DFT results

Task: estimate the DFT-r2SCAN result for the H interstitial near the SiO<sub>2</sub>/4H-SiC(1-100) interface (5.6 Å into the amorphous SiO2 from interface 2, bonded to 1 O at charge +1, bonded to 1 O at charge -1) (remark: one site in one model; one charge is only metastable; includes a wider rearrangement of the stack; its rebonding leaves an atom further out short of a bond; involves a charge that breaks a bond of the interface's own; the H stays a proton, with its electrons on the stack's own atoms; not converged with the cell's size; its depth differs with its charge; the same calculation in HSE06 missed its lab check).
Answer: thermodynamic charge-state transition energy (0/-1) measured from the valence band top of 4H-SiC -0.76 eV